Compound	Space group	System	Method	Result	observed
CaFeO4	I-4	on the lattice of CaRuO4	r2SCANh	calculated direct gap Eg,dir 2.522 eV; largest local magnetic moment (spin contribution) 1.401 μB	-
Cd7S4Se3	R3m	-	B3LYP	calculated direct gap Eg,dir 1.843 eV	-
cesium hydride	R3m	-	HSE06	calculated direct gap Eg,dir 3.362 eV	CsH (Fm-3m): band gap 4.4 eV (at zero pressure)
hexagonal close-packed argon	-	-	PBE0-1/3	calculated direct gap Eg,dir 11.76 eV	Ar (fcc, Fm-3m): band gap 14.15 eV
Mg3Zn2Se5	I-4m2	-	HSE06	calculated direct gap Eg,dir 2.996 eV	-
CuAgHgSiTe4	I-4	-	r2SCAN	calculated direct gap Eg,dir 0.189 eV	-
PbCdSe2	R-3m	+1% strain applied along the [0001] axis	r2SCANh	calculated direct gap Eg,dir 1.559 eV	-
HfNb2O7	Pa-3	-	TPSSh	calculated direct gap Eg,dir 4.739 eV	-